Computed values

Compound & Space group & Case & Theory & Remark & Result \\
\hline
YZnSbO(100) surface & P4/nmm & 8.1 Å thick & BEEF-vdW & - & ionization potential 3.27 eV \\
monoclinic lanthanum vanadate & - & Ta dopant on a vanadium site, substitution level 1/4 & PBEsol & doubtful: two programs disagree under PBEsol & substitution energy -0.53 eV \\